Calculated properties

compound  space group  system  theory  result
ordered GeS0.4Te0.6 (0 1 0) surface  Cm, no. 8  4.0-Å-thick slab  DFT (PBEsol)  mean distance to the nearest neighbour 2.531 Å; distance between the film's outermost nuclei 2.133 Å; shortest distance between two atoms 2.400 Å
TiNbMo2  Imm2, no. 44  -  DFT (r2SCAN)  computed band gap 0.00 eV